Computed values

Within PBEsol, Ba2SnGeO6 (P4/mmm) (-1.2% biaxial strain in the (001) plane) is found to have a lattice constant a of 3.989 Å, a lattice constant c of 8.073 Å, a density of 7.263 g/cm³, a mean distance to the nearest neighbour of 2.122 Å, a shortest distance from Ba to its first shell of neighbours of 2.773 Å and a longest distance from Ba to its first shell of neighbours of 2.903 Å.